Calculated properties

MoS2, two-dimensional crystal, uniaxial Δa/a0 = +0.5%, with a the shortest lattice vector | LDA | lowest Γ-point phonon frequency excluding acoustic modes (imaginary reported as negative) 289.1 1/cm
ordered Zn0.5Hg0.5S0.5Te0.5 [Pmm2], under +4.5% shear between [100] and [001] | Stillinger-Weber (force field) | lowest Γ-point phonon frequency excluding acoustic modes (imaginary reported as negative) 83.33 1/cm
Pb3SnSeTe3 [P4/mmm] | PET-OMAD-S (machine-learned potential) | lowest Γ-point phonon frequency excluding acoustic modes (imaginary reported as negative) -28.31 1/cm
AlBa2O6Ta [P4/mmm] | MACE-MPA-0 (machine-learned potential) | lowest Γ-point phonon frequency excluding acoustic modes (imaginary reported as negative) 56.84 1/cm
InTe [Pnnm] | PBEsol | lowest Γ-point phonon frequency excluding acoustic modes (imaginary reported as negative) 28.88 1/cm
Zr4GeBi7 [Pm] | PET-MAD-S 1.6 (machine-learned potential) | lowest Γ-point phonon frequency excluding acoustic modes (imaginary reported as negative) 45.24 1/cm
Hg6SSe5 [P3m1] | PBEsol | lowest Γ-point phonon frequency excluding acoustic modes (imaginary reported as negative) 16.28 1/cm
Cl2Pb, two-dimensional crystal, lattice parameters set to PbBr2 values | PBE | lowest Γ-point phonon frequency excluding acoustic modes (imaginary reported as negative) 59.93 1/cm
Al2Ga3NSb4 [Imm2] | PET-OMAD-S (machine-learned potential) | lowest Γ-point phonon frequency excluding acoustic modes (imaginary reported as negative) -52.20 1/cm
La2NiO6V [P4/mmm] | PET-OMat-S (machine-learned potential) | lowest Γ-point phonon frequency excluding acoustic modes (imaginary reported as negative) -46.35 1/cm
ordered Cd0.5Zn0.5S [P3m1], (11-20) in-plane biaxial strain of -3% | Stillinger-Weber (force field) | lowest Γ-point phonon frequency excluding acoustic modes (imaginary reported as negative) 113.7 1/cm
O5SnW [Pm] | PET-OMat-S (machine-learned potential) | lowest Γ-point phonon frequency excluding acoustic modes (imaginary reported as negative) 51.01 1/cm
AlLaSi [I41md], (001) in-plane biaxial strain of +1% | PET-OMat-S (machine-learned potential) | lowest Γ-point phonon frequency excluding acoustic modes (imaginary reported as negative) 101.7 1/cm
NbWAsP3 [Cm] | PET-OMAD-S (machine-learned potential) | lowest Γ-point phonon frequency excluding acoustic modes (imaginary reported as negative) 140.1 1/cm
cubic Mg2Sn, under +4.5% shear between [001] and [110] | PBE | lowest Γ-point phonon frequency excluding acoustic modes (imaginary reported as negative) 172.3 1/cm
TaW [Cmmm], [100] axis strained uniaxially by -1.5% | EAM (force field) | lowest Γ-point phonon frequency excluding acoustic modes (imaginary reported as negative) 98.20 1/cm
ordered MoTiSi1.5Ge0.5 [Pm] | PET-OMat-S (machine-learned potential) | lowest Γ-point phonon frequency excluding acoustic modes (imaginary reported as negative) 82.87 1/cm
merenskyite (PdTe2), under +2.25% shear between [1-100] and [0001] | PBEsol | lowest Γ-point phonon frequency excluding acoustic modes (imaginary reported as negative) 75.93 1/cm
CaAl2Si2-type BaCd2As2 [P-3m1] | PBEsol | lowest Γ-point phonon frequency excluding acoustic modes (imaginary reported as negative) 55.27 1/cm
AlInTe3 [P63/mmc] | PET-OMAD-S (machine-learned potential) | lowest Γ-point phonon frequency excluding acoustic modes (imaginary reported as negative) -79.44 1/cm
NiO2, two-dimensional crystal, -1.5% in-plane biaxial strain | PW91 | lowest Γ-point phonon frequency excluding acoustic modes (imaginary reported as negative) 491.1 1/cm
CoSb2 [Pa-3] | MACE-MPA-0 (machine-learned potential) | lowest Γ-point phonon frequency excluding acoustic modes (imaginary reported as negative) 66.78 1/cm
LaY2AlO6 [Pmn21] | MACE-MPA-0 (machine-learned potential) | lowest Γ-point phonon frequency excluding acoustic modes (imaginary reported as negative) 46.17 1/cm
BiNaSSe [I41md] | PBE (remark: doubtful) | lowest Γ-point phonon frequency excluding acoustic modes (imaginary reported as negative) -96.78 1/cm
AsNb4P5Ta2 [Cm] | PET-MAD-S 1.6 (machine-learned potential) | lowest Γ-point phonon frequency excluding acoustic modes (imaginary reported as negative) 109.5 1/cm
Au3IrPd2 [C2/m] | PET-OMAD-S (machine-learned potential) | lowest Γ-point phonon frequency excluding acoustic modes (imaginary reported as negative) 74.79 1/cm
O4TaV [P-4m2] | PET-OMat-S (machine-learned potential) | lowest Γ-point phonon frequency excluding acoustic modes (imaginary reported as negative) -51.44 1/cm
ordered Zn0.5Hg0.5Br2, two-dimensional crystal, +3.6% in-plane biaxial strain | PBE | lowest Γ-point phonon frequency excluding acoustic modes (imaginary reported as negative) -154.6 1/cm
Mn2Si2Sm [I4/mmm] | PBEsol | lowest Γ-point phonon frequency excluding acoustic modes (imaginary reported as negative) 153.2 1/cm
LaTeF [P4/nmm] | PET-MAD-S 1.6 (machine-learned potential) | lowest Γ-point phonon frequency excluding acoustic modes (imaginary reported as negative) 62.53 1/cm
phoenicochroite (CrO5Pb2), [100] axis strained uniaxially by -0.8% | PBEsol | lowest Γ-point phonon frequency excluding acoustic modes (imaginary reported as negative) 29.42 1/cm | mean high-frequency relative permittivity 5.493 | zero-frequency electronic refractive index (directional average) 2.344; vs expt.: unstrained CrO5Pb2 (phoenicochroite, C2/m): refractive index = 2.42 (least principal value, synthetic pigment)
AlGaN6Sc4 [C2] | PBE | lowest Γ-point phonon frequency excluding acoustic modes (imaginary reported as negative) 138.9 1/cm | mean high-frequency relative permittivity 9.245